According to r2SCAN, BaPt$_{4}$Au (P-6m2, hexagonal) has a density of 15.56 g/cm³, an energy relative to competing phases of -9 meV per atom, an atomisation energy per atom of 5.26 eV per atom and a DOS(E$_{F}$) of 0.62 per eV per atom.